Computed values

N_O-H complex near the a-HfO2/a-In2O3 interface, 2.3 Å deep in a-In2O3, measured from interface 1
functional: TASK
remark: one site in one model; a metastable level in HSE06; the glass itself may hold the carrier; the passivant doesn't stay bonded at the defect; includes a wider rearrangement of the stack; the same calculation in HSE06 missed its lab check
thermodynamic transition level ε(+4/+3) relative to the valence band maximum of amorphous In2O3: 0.69 eV
thermodynamic transition level ε(+3/+2) relative to the valence band maximum of amorphous In2O3: 0.76 eV

Ni(iPr-dad)2 adsorbed on Al/Ni-terminated NiAl(110) precovered with 8.5 H per nm², 1.64 nm² cell, iPr-dad: 1,4-diisopropyl-1,4-diazabutadiene
functional: rev-vdW-DF2
remark: this method missed its lab check on clean surfaces
adsorption energy (negative values indicate binding): -1.00 eV
shift in adsorption energy vs. the clean surface (positive if weaker): 0.17 eV